Simulation summary

When a surface Ru atom (bonded to H and 9 Ru; level with the adsorbate-free surface's top heavy atom; one of 2 alike) beside reacted SiHCl3 (split into Cl2Si (on Ru), H (on Ru) and Cl (on Ru)) on bare Ru(0001) (coverage 0.99 per nm²) is calculated with PBEsol ΔSCF on r2SCAN+rVV10 geometries (remark: its lab check passed, but had no case like this; other products may be lower), the Ru 3d5/2 core-electron binding energy (CEBE) from EF on a scale anchored to one measured line is 279.62 eV and the Ru 3d5/2 binding energy shift relative to the substrate peak is -0.38 eV.

When a surface Ru atom (bonded to 6 Al and 4 Ru, and to Cl of the adsorbate; 0.2 Å above the adsorbate-free surface's top heavy atom; one of 4 alike) beside intact adsorbed HfCl4 on pristine RuAl(110) (surface coverage 1.00 nm⁻²) is calculated with r2SCAN ΔSCF on r2SCAN+rVV10 geometries (remark: its lab check passed, but had no case like this; its calibration, in a metal, may not carry over; at best metastable, as a reacted form is lower), the Ru 3d5/2 core-electron binding energy (CEBE) from EF on a scale anchored to one measured line is 278.86 eV.